Simulation summary

| crystal | symmetry | case | theory | remark | Fermi contact hyperfine coupling a_iso of ¹⁷O [MHz] | ¹⁷O axial hyperfine parameter b with A∥ = a + 2b [MHz] | ¹⁷O quadrupolar coupling constant C_Q [MHz] | site spin magnetisation (Voronoi-cell integration) [electrons] |
|---|---|---|---|---|---|---|---|---|
| alpha-quartz SiO2 | #154 | Ir(i) defect, charge +1, spin 1, about C2 symmetry, nucleus: O with 2 Si at 1.61 Å, 3.45 Å from the atom with the most spin, mean of 2 alike | DD-PBE0 on HSE06 geometries | - | -1.06 | -0.53 | -5.48 | 0.008 |
| alpha-Al2O3 | - | Si(Al)–v(O), charge 0, spin 1/2, about C1 symmetry, nucleus: O with 1 Si at 1.78 Å and 3 Al at 1.86 to 2.03 Å, 1.78 Å from the atom with the most spin | DD-PBE0 on HSE06 geometries | this charge is never the stable one | -37.5 | -4.33 | 3.15 | 0.025 |